Computed values

formula	symmetry	case	functional	remark	result
In4 S1 Se1 Te4	Pm, monoclinic	-	rev-vdW-DF2	doubtful: it includes the strain energy of another functional's geometry	heat of formation -0.31 eV per atom
In1 Li1 Mn2 Sn2	Imma, orthorhombic	-	DFT-HSE06	doubtful	spin polarisation near the Fermi level 15.09 %
La1 Mo1 O6 Ra2	Fm-3m, cubic	-1% (001) biaxial strain	DFT-r2SCAN	-	DOS within ~0.2 eV of EF 0.406 states/eV per atom; strain energy 3.001 meV/atom; ⟨σ∥⟩ (tension positive) -3.008 GPa
Al4 La1 Y5	P4/mmm, tetragonal	-	HISS	-	DOS within ~0.2 eV of EF 0.476 states/eV per atom
Ge1 Mg2 Sb4 Si1	I-4, tetragonal	-	AM05	-	heat of formation -0.02 eV per atom
As1 Ga3 In1 P3	Amm2, orthorhombic	-	DFT-PBEsol	without LO-TO splitting	highest Γ-point phonon frequency 356 cm⁻¹
ordered Ge0.25Si0.75	I-42d, tetragonal	uniaxial strain ε = -3% along [100]	DFT-PBEsol	-	lowest zone-center optical phonon frequency (negative if imaginary) 105.3 cm⁻¹
As1 N3 Zn2	Cmc2_1, orthorhombic	-	DFT-HSE06	-	theoretical minimum direct band gap 3.126 eV
Ge1 In1 Mn2	P4/mmm, tetragonal	-	DFT-HSE06	doubtful: it relaxed to a cell whose proportions differ from the given one's by over 8%	B0 64 GPa
AuBSe2	I-42d	-	SOGGA11	doubtful	average ε∞ 12.53; orientationally averaged refractive index in the long-wavelength limit 3.540
Al1 Co1 Ir1 Zr1	F-43m, cubic	-	PBEsol+DMFT	-	maximum dynamically screened moment of a d shell in the paramagnetic state 0.758 μB; maximum equal-time d-shell moment 1.539 μB; effective mass enhancement 2.400
Pb4SSe2Te	C2/m	-	DFT-HSE06	-	heat of formation -0.54 eV per atom
TaMo2Si6	C222	-	DFT-HSE06	doubtful: it includes the strain energy of another functional's geometry	heat of formation -0.50 eV per atom
Pb5Se4Te	R3m	-	r2SCAN+rVV10	-	me* 0.35 m_e
Ga2Al2As2PSb	P2	-	GFN1-xTB (tight binding)	-	longitudinal wave velocity of the polycrystalline aggregate 4.782 km s⁻¹; transverse acoustic velocity vT in polycrystalline form 2.489 km s⁻¹; θD^el 289.3 K
Nb2 W5	R-3m, rhombohedral	+1% (0001) biaxial strain	DFT-PBEsol	-	lowest zone-center optical phonon frequency (negative if imaginary) 139.9 cm⁻¹